Computed values

WHfSi2O8 (Imm2), +1% biaxial strain in the (001) plane by PBEsol => strain energy E_s 2.434 meV/atom, mean in-plane stress (negative in compression) 4.314 GPa
NbCrSe2 (P-6m2, no. 187), +1% biaxial strain in the (10-10) plane by MACE-MPA-0 (machine-learned potential) (remark: not the ground state) => strain energy E_s 2.747 meV/atom, mean in-plane stress (negative in compression) 1.940 GPa
NiCu5 (C2/m, no. 12), -0.75% biaxial strain in the (001) plane by PET-OMat-S (machine-learned potential) => strain energy E_s 1.252 meV/atom, mean in-plane stress (negative in compression) -2.344 GPa
β-SiC, -2% biaxial strain in the (001) plane by SCAN => strain energy E_s 12.54 meV/atom, mean in-plane stress (negative in compression) -9.853 GPa
Hf3Co4Ni2Si6 (F222, no. 22), +0.5% biaxial strain in the (001) plane by SevenNet-0 (machine-learned potential) => strain energy E_s 0.534 meV/atom, mean in-plane stress (negative in compression) 1.270 GPa
CoFe (R-3m, no. 166), +0.75% uniaxial strain along [0001] by PET-OMat-S (machine-learned potential) => strain energy E_s 0.409 meV/atom, uniaxial normal stress (compression negative) 1.529 GPa
NiFe (P2/m, no. 10), +0.75% shear strain between [100] and [010] by EAM (force field) => strain energy E_s 0.476 meV/atom, shear stress 1.919 GPa
Sr2BN2Br (R-3m, no. 166), -2% biaxial strain in the (0001) plane by PBEsol => strain energy E_s 5.376 meV/atom, mean in-plane stress (negative in compression) -1.997 GPa